rSCAN run on SnZr2HfO8 (P-1) (remark: doubtful: it includes the strain energy of another functional's geometry) finished: mixing energy relative to HfZr3O8 and HfSn3O8 in the C2/m structure = 12.50 meV/atom